Computed values

We ran DFT-PBEsol on AgScCs2Br6 (Fm-3m) and found that its hole effective mass (harmonic mean over directions) is 0.636 m₀.

We ran hybrid DFT (HSE06) on Mg2SrSb2O8 (P-3) and found that its electron effective mass is 0.47 m₀.